Calculated properties

GGA-PBE predicts that ErPdGa2 (space group Cmcm) (remark: 4f moments left out) has a net magnetic moment μ of 0.00 Bohr magnetons per atom.
r2SCAN meta-GGA gives Cs2BiAlO4 (space group Pmn21) a net magnetic moment μ of 0.00 Bohr magnetons per atom.
r²SCAN+rVV10 predicts that TaReTe4 (space group Pc) has a net magnetic moment μ of 0.00 Bohr magnetons per atom.
r2SCAN meta-GGA predicts that Ga2ReO6 (space group P42/mnm) has a net magnetic moment μ of 0.00 Bohr magnetons per atom.
HSE06 hybrid DFT predicts that CsAuC2 (space group P42/mmc) has a net magnetic moment μ of 0.00 Bohr magnetons per atom.
GGA-PBE gives PtSbP (space group P213) a net magnetic moment μ of 0.00 Bohr magnetons per atom.
HSE06 hybrid DFT gives CaAgP (space group P63/mmc) a net magnetic moment μ of 0.00 Bohr magnetons per atom.
GGA-PBE predicts that CsKPb2F6 (space group P4/mmm) has a net magnetic moment μ of 0.00 Bohr magnetons per atom.